Computed values

With DD-PBE0 on HSE06 geometries, we obtain for a defect pair of substitutional B on the Al site and substitutional Ca on the Al site in wurtzite aluminum nitride in P6<sub>3</sub>mc (charge 0, spin 1/2, about Cs symmetry, nucleus: Al with 4 N at 1.88 to 1.90 Å, 4.59 Å from the atom with the most spin, mean of 2 alike) a quadrupole coupling eQVzz/h of ²⁷Al of 1.02 MHz and a net spin on the atom (in its Voronoi cell) of 0.004 electrons.